DFT results

tetragonal ZrNi6Sn [P4/mmm, no. 123] | DFT (r2SCAN) | intensity reflection coefficient at 450 nm 49 % | intensity reflection coefficient at 550 nm 61 % | intensity reflection coefficient at 633 nm 68 % | intensity reflection coefficient at 650 nm 70 %
tetragonal Sc4Co3Al16 [P4/mmm, no. 123] | DFT (r2SCAN) | intensity reflection coefficient at 450 nm 52 % | intensity reflection coefficient at 550 nm 55 % | intensity reflection coefficient at 633 nm 54 % | intensity reflection coefficient at 650 nm 54 %
FeNiP6 [C2/m] | DFT (r2SCAN) | intensity reflection coefficient at 450 nm 49 % | intensity reflection coefficient at 550 nm 47 % | intensity reflection coefficient at 633 nm 49 % | intensity reflection coefficient at 650 nm 48 %
orthorhombic CaPd6Pt6 [Immm, no. 71] | DFT (r2SCAN) | intensity reflection coefficient at 450 nm 59 % | intensity reflection coefficient at 550 nm 64 % | intensity reflection coefficient at 633 nm 69 % | intensity reflection coefficient at 650 nm 70 %
LaAu2ZnGa2 [P-3m1] | DFT (r2SCAN) | intensity reflection coefficient at 450 nm 49 % | intensity reflection coefficient at 550 nm 51 % | intensity reflection coefficient at 633 nm 53 % | intensity reflection coefficient at 650 nm 53 %
trigonal Pt2Ga2Al [P-3m1, no. 164] | DFT (r2SCAN) | intensity reflection coefficient at 450 nm 49 % | intensity reflection coefficient at 550 nm 42 % | intensity reflection coefficient at 633 nm 42 % | intensity reflection coefficient at 650 nm 42 %
LaMg4Ag2 [P42/mnm] | DFT (r2SCAN) | intensity reflection coefficient at 450 nm 66 % | intensity reflection coefficient at 550 nm 71 % | intensity reflection coefficient at 633 nm 71 % | intensity reflection coefficient at 650 nm 70 %
tetragonal TiRh4Zn2Sn [P4/mmm, no. 123] | DFT (r2SCAN) | intensity reflection coefficient at 450 nm 53 % | intensity reflection coefficient at 550 nm 52 % | intensity reflection coefficient at 633 nm 52 % | intensity reflection coefficient at 650 nm 52 %
hexagonal Ca2Sn [P63/mmc, no. 194] | DFT (r2SCAN) | intensity reflection coefficient at 450 nm 52 % | intensity reflection coefficient at 550 nm 60 % | intensity reflection coefficient at 633 nm 53 % | intensity reflection coefficient at 650 nm 52 %
monoclinic Zr2Mo2C3 [C2/m, no. 12] | DFT (r2SCAN) | intensity reflection coefficient at 450 nm 46 % | intensity reflection coefficient at 550 nm 52 % | intensity reflection coefficient at 633 nm 51 % | intensity reflection coefficient at 650 nm 51 %
cubic HfCo2Zn [Fm-3m, no. 225] | DFT (r2SCAN) | intensity reflection coefficient at 450 nm 52 % | intensity reflection coefficient at 550 nm 50 % | intensity reflection coefficient at 633 nm 54 % | intensity reflection coefficient at 650 nm 54 %
monoclinic LaZn11Ge [C2/m, no. 12] | DFT (r2SCAN) | intensity reflection coefficient at 450 nm 72 % | intensity reflection coefficient at 550 nm 74 % | intensity reflection coefficient at 633 nm 73 % | intensity reflection coefficient at 650 nm 73 %